DFT results

1. Ba<sub>3</sub>GaN<sub>3</sub>(0001) surface (P6<sub>3</sub>/m): the study of adsorption in HSE06 (starting from r²SCAN+rVV10's structures) sulfur adsorption energy calculated with the HSE06 hybrid functional -1.24 eV